First-principles data

Q: What does r²SCAN give for MgInGaO4 (magnesium indium gallium oxide) (R3m) (remark: signs depend on the cell's orientation)?
A: The second harmonic generation (SHG) coefficient d31 is -1.18 pm/V, the second harmonic generation (SHG) coefficient d33 is 1.06 pm/V and the second harmonic generation (SHG) coefficient d22 is -0.28 pm/V.